Simulation summary

crystal	system	functional	remark	theoretical host bandgap before doping [eV]
3C-SiC (F-43m) with Te on 6.25% of the C sites (3.0×10²¹ cm⁻³)	periodic array of neutral dopants, at the undoped r2SCAN lattice, no spin-orbit coupling	TASK on r2SCAN geometries	not checked against measurements	1.990
R3m-phase InGaZnO4 doped on the O site at Se/(Se + O) = 6.25 at.% (3.1×10²¹ Se atoms/cm³)	crystal with Ga and Zn in separate layers, periodic array of neutral dopants, site beside 1 Ga and 3 Zn, at the undoped r2SCAN lattice, site symmetry 3m, no spin-orbit coupling	HSE06 on r2SCAN geometries	not checked against measurements	2.996
SnO2 (P42/mnm) with a substitutional molybdenum concentration of 1.1×10²¹ cm⁻³ (4.17% of the tin positions)	non-SOC calculation, ordered array of neutral impurities, host at its undoped r2SCAN lattice constants	LAK on r2SCAN geometries	not checked against measurements	2.197
heavily doped Si (Fd-3m) with N substituting for 0.781% of the host atoms (3.9×10²⁰ cm⁻³)	periodically repeated neutral impurity with 3m point symmetry, at the pure host's r2SCAN lattice constants, SOC not included	TASK on r2SCAN geometries	not checked against measurements	1.024
R3m-phase InGaZnO4 doped on the Zn site at Nb/(Nb + Zn) = 25 at.% (3.1×10²¹ Nb atoms/cm³)	crystal with separate Ga and Zn layers, neutral dopants in a periodic supercell, undoped r2SCAN lattice parameters, without SOC	HSE06 on r2SCAN geometries	not checked against measurements	2.996
R3m-phase InGaZnO4 doped on the In site at Ge/(Ge + In) = 11.1 at.% (1.4×10²¹ Ge atoms/cm³)	crystal with separate Ga and Zn layers, neutral dopants in a periodic supercell, undoped r2SCAN lattice parameters, without SOC	DFT-r2SCAN	not checked against measurements	1.749
Nb-doped β-Ga2O3 (C2/m, 8.33% of Ga sites substituted, 3.2×10²¹ cm⁻³)	dopants: neutral and periodic, site neighbors: 6 O, lattice: undoped r2SCAN, site symmetry: m, SOC: off	HSE06 on r2SCAN geometries	not checked against measurements	4.151
SiGe (F-43m) with N on 6.25% of the Si sites (1.5×10²¹ cm⁻³)	ordered alloy, periodic array of neutral dopants, at the undoped r2SCAN lattice, no spin-orbit coupling	HSE06 on r2SCAN geometries	not checked against measurements	1.091
InAs (F-43m) with S on 1.56% of the As sites (2.8×10²⁰ cm⁻³)	periodic array of neutral dopants, at the undoped r2SCAN+rVV10 lattice, no spin-orbit coupling	DFT-r2SCAN	not checked against measurements	0.128
Si3Ge (P-4m2) with Sb on 0.694% of the Si sites (2.5×10²⁰ cm⁻³)	ordered alloy, periodic array of neutral dopants, site beside 2 Si and 2 Ge, at the undoped r2SCAN lattice, site symmetry mm2, no spin-orbit coupling	TASK on r2SCAN geometries	not checked against measurements	0.756
SiGe (F-43m) with Bi on 3.7% of the Si sites (8.7×10²⁰ cm⁻³)	ordered alloy, periodic array of neutral dopants, at the undoped r2SCAN lattice, no spin-orbit coupling	DFT-r2SCAN	not checked against measurements	0.774
Ge-site P-doped Si3Ge (P-4m2, P/(P+Ge) = 6.25%, N_P = 7.5×10²⁰ cm⁻³)	ordered-alloy model without spin-orbit coupling, periodic arrangement of neutral dopant atoms, undoped bulk r2SCAN cell dimensions	LAK on r2SCAN geometries	not checked against measurements	0.929